cubic CsHgCl3, structure optimized with r2SCAN | PBEsol (remark: without dispersion, so weakly bound layers or chains may lie too far apart; its Fermi surface is small, so slight doping could change this greatly; it has a gap, or nearly one, in some functional, so may be no metal) | specific Sharvin conductance, (001) plane 0.0450 ×10¹⁵ S/m² | specific Sharvin conductance, (110) plane 0.0507 ×10¹⁵ S/m² | specific Sharvin conductance, (111) plane 0.0513 ×10¹⁵ S/m²
Hf0.5Zr0.5O2:Sr (6.25 cat%) in the monoclinic P21/c phase with compensating V_O on 3.12% of sites, stress-free, Hf15Zr15Sr2O62 SQS supercell, one configuration | HSE06 on r2SCAN+rVV10 geometries (remark: not checked against measurements) | energy of the highest filled state with respect to the polar Pca2_1 phase's, with the anions as the alignment reference 0.00 eV | CBM position referenced to the CBM of the polar Pca21 phase, using anion alignment 0.20 eV